Sc₃Pt₂Cu₃ (P6̄2m)
functional: DFT-r2SCAN
volume: 17.1 Å³/atom

TiCr2 (Fd-3m), In substituting for Ti, 1 in 8
functional: MACE-MPA-0 (machine-learned potential)
substitution energy: 0.67 eV

V6RuCo (Pm-3)
functional: DFT (LDA)
density of states within about 0.4 eV of the Fermi level: 0.935 states/eV per atom

1T-TiS₂, Si at the Ti position, 1-in-9 replacement
functional: rVV10
density of states within about 0.4 eV of the Fermi level: 0.221 states/eV per atom

LaAuAs (P3m1), (11-20) surface, 4.4 Å film
functional: DFT-HSE06
remark: doubtful
density of states within about 0.2 eV of the Fermi level: 0.556 states/eV per atom

SrLa₂InN (P2/m), Fe at the In position, 1-in-6 replacement
functional: HSE03
density of states within about 0.4 eV of the Fermi level: 0.333 states/eV per atom

MgAg₂SiS₄ (100) (I4̄2m), 11.0 Å slab
functional: r2SCAN+D3(BJ)
electron affinity: 4.54 eV

VWCr₂ (P4/mmm), Nb at the W position, 1-in-8 replacement
functional: DFT-r2SCAN
density of states within about 0.4 eV of the Fermi level: 0.634 states/eV per atom

YAgAl₄Ge₂ (R3̄m)
functional: DFT-r2SCAN
lattice constant a: 4.209 Å
lattice constant c: 31.05 Å
density: 4.706 g/cm³
mean distance to the nearest neighbour: 2.622 Å
shortest distance between two atoms: 2.563 Å

Ti₃B₄ (C2/m), Cd at the Ti position (7-fold site), 1-in-15 replacement
functional: DFT-r2SCAN
lattice constant a: 4.465 Å
lattice constant b: 13.79 Å
lattice constant c: 3.040 Å
mean distance from the doped site to its 7 nearest neighbours: 2.475 Å
change in volume per atom: 1.123 %

ScZr₃Cu₄ (P4/mmm)
functional: SevenNet-0 (machine-learned potential)
elastic constant C44: 32.98 GPa
Poisson's ratio (Hill average): 0.425
longitudinal speed of sound in a polycrystal: 4.445 km/s
transverse speed of sound in a polycrystal: 1.601 km/s
elastic Debye temperature: 208.7 K

Pd₅Al₃ (Pbam), Pt at the Pd position (next to 5 Al and 7 Pd), 1-in-20 replacement
functional: rMS-RPBEl
density of states within about 0.4 eV of the Fermi level: 0.323 states/eV per atom

RuRh2Pt (I4/mmm), (100) surface, 3.8 Å film
functional: DFT-HSE06
density of states within about 0.2 eV of the Fermi level: 1.207 states/eV per atom

In₇P₃As₄ (Imm2), neutral In vacancy (site 4 of 4), supercell size: 28 atoms, reference: pure elements
functional: DFT-PBEsol
formation energy: 3.58 eV

ordered Hf₀.₇₅Zr₀.₂₅C (Pm3̄m), neutral Hf vacancy, supercell size: 32 atoms, reference: pure elements
functional: DFT-HSE06
remark: doubtful: it includes the strain energy of another functional's geometry
formation energy: 10.50 eV

Mn₂Co₄Au₂N (I4/mmm)
functional: SevenNet-l3i5 (machine-learned potential)
volume: 12.5 Å³/atom